{"formula": "orthorhombic CoGaGe2", "sg": "Cmcm", "case": "neutral vacancy on the gallium sublattice, Ga-rich", "xc": "DFT (r2SCAN)", "formation energy E_f [eV]": -0.23}
{"formula": "(103) orthorhombic NSc2Ti surface", "sg": "Immm", "xc": "r²SCAN+rVV10", "γ_surf [J m⁻²]": 1.70}
{"formula": "tetragonal La3Si2", "sg": "P4/mbm", "xc": "r²SCAN+rVV10", "crystallographic density D_x [g/cm^3]": 5.63, "energy relative to the most stable decomposition products [meV atom⁻¹]": 10, "cohesive energy of the solid [eV per atom]": 5.18, "density of states at the Fermi level [per eV per atom]": 0.79, "experiment": "density = 5.633 g/cm³ (X-ray)"}
{"formula": "monoclinic Br2C2N2O2", "sg": "P21/c", "xc": "r²SCAN+rVV10", "crystallographic density D_x [g/cm^3]": 2.78, "energy relative to the most stable decomposition products [meV atom⁻¹]": 413, "cohesive energy of the solid [eV per atom]": 4.33}
{"formula": "(110) cubic Ba2BiO6Sc surface", "sg": "Fm-3m", "xc": "the study of adsorption in HSE06+D4 (starting from r²SCAN's structures)", "H adsorption energy (HSE06+D4) [eV]": -2.43}
{"formula": "cubic C27PdSi26", "sg": "F-43m", "xc": "r²SCANh", "atomic volume [A^3/atom]": 10.4}
{"formula": "(0001) trigonal Al2BaO8Ti2 surface", "sg": "P-3", "xc": "DFT (r2SCAN)", "ionization potential [eV]": 5.33}
{"formula": "orthorhombic Cs2O3Sn2", "sg": "Pnma", "xc": "DD-RSH-CAM with spin-orbit coupling", "calculated bandgap [eV]": 4.50}
{"formula": "PtAsS", "sg": "P213", "xc": "DFT (r2SCAN)", "bulk elastic modulus [GPa]": 132}
{"formula": "B20 CoSi", "sg": "P213", "case": "interstitial beryllium atom", "xc": "DFT (r2SCAN)", "binding energy E_b of one inserted Be atom [eV]": -3.15, "volume occupied by a single inserted Be atom [Å³]": 10.0, "M_tot(host cell + one Be atom) − M_tot(host cell) [Bohr magnetons]": 0.00}
{"formula": "monoclinic CuLaSeTe", "sg": "P21/c", "xc": "r²SCAN+rVV10", "crystallographic density D_x [g/cm^3]": 6.86, "energy relative to the most stable decomposition products [meV atom⁻¹]": -10, "cohesive energy of the solid [eV per atom]": 4.79}
{"formula": "rhombohedral Ba2BiO6Sb", "xc": "DFT (r2SCAN)", "remark": "without LO-TO splitting", "highest Γ-point phonon frequency [cm⁻¹]": 685}
{"formula": "Sc2ZrCo", "sg": "Pnma", "case": "(210) surface, no spin", "xc": "DFT (r2SCAN)", "γ_surf [J m⁻²]": 1.59}
{"formula": "orthorhombic LaTe3", "sg": "Cmcm", "xc": "rev-vdW-DF2", "ΔH_f [eV per atom]": -1.10}
{"formula": "cubic Cd3MgS4", "sg": "P-43m", "case": "thallium-on-magnesium substitution", "xc": "r²SCAN+rVV10, against HSE06's band edges", "E_C − E_D [eV]": 0.98, "deepest defect energy level (above the VBM or below the CBM, whichever is closer) [eV]": 0.98, "peak emission energy E_em of the defect [eV]": 1.10, "classical carrier capture barrier ΔE_b [eV]": 0.49}
{"formula": "(110) orthorhombic CrLiO4Ti surface", "sg": "Imma", "xc": "the study of adsorption in HSE06 (starting from r²SCAN's structures)", "energy of hydrogen adsorption with the Heyd–Scuseria–Ernzerhof (HSE06) functional [eV]": -0.40}
{"formula": "ZrMn4Al8", "sg": "I4/mmm", "xc": "DFT (r2SCAN)", "site magnetic moment (max.) [Bohr magnetons]": 2.66, "saturation magnetization [T]": 0.58, "absolute value of the spin polarization at E_F [%]": 42, "E(lowest non-FM order) − E(FM) [meV per magnetic atom]": 10}
{"formula": "ZnAl2GeN4", "sg": "I-42m", "xc": "hybrid DFT (HSE06)", "valence band complexity factor N_v*K* from HSE06": 4.5, "minimum effective mass of holes over all directions at the HSE06 level [mₑ]": 1.03, "largest principal hole effective mass (HSE06) [mₑ]": 1.45, "minimum same-k energy spacing between the topmost valence band and the next near the valence band maximum in HSE06 [eV]": 0.00, "assured hole complexity factor calculated with the HSE06 hybrid functional": 3.8, "assured valence-band density of states effective mass at the HSE06 level [mₑ]": 2.67}
{"formula": "triclinic AsNiO3", "sg": "P1", "xc": "hybrid DFT (HSE06)", "calculated E_g^dir [eV]": 4.36, "crystallographic density D_x [g/cm^3]": 5.01, "energy relative to the most stable decomposition products [meV atom⁻¹]": 40}
{"formula": "(110) tetragonal N3YZr2 surface", "sg": "I4/mmm", "xc": "DFT (r2SCAN)", "remark": "on (110), O next to Y, H to N and Y", "dissociation barrier of adsorbed H2O (r2SCAN) [eV]": 0.05, "r2SCAN transition-state energy for H2O dissociation [eV]": -0.666}
{"formula": "tetragonal CuGaMg2S4", "sg": "I-4", "xc": "DFT (r2SCAN)", "crystallographic density D_x [g/cm^3]": 3.14, "energy relative to the most stable decomposition products [meV atom⁻¹]": 33, "cohesive energy of the solid [eV per atom]": 3.90}
{"formula": "Sc3Sb2Se", "sg": "Immm", "xc": "r²SCAN+rVV10, for its lowest face", "surface energy [J m⁻²]": 0.69, "electron work function [eV]": 3.70}
{"formula": "orthorhombic O4SnTi", "sg": "Cmmm", "xc": "derived from HSE06, and from the study of self-trapping (r²SCAN, with the carrier's self-interaction removed), with any spin-orbit correction", "calculated bandgap with any SOC correction, minus the depth of the hole polaron level [eV]": 2.00}
{"formula": "orthorhombic NiRh2Sr2", "sg": "Cmce", "xc": "DFT (r2SCAN)", "remark": "the magnetic order is undecided", "site magnetic moment (max.) [Bohr magnetons]": 0.72, "saturation magnetization [T]": 0.00, "absolute value of the spin polarization at E_F [%]": 0.00, "E(lowest non-FM order) − E(FM) [meV per magnetic atom]": -4}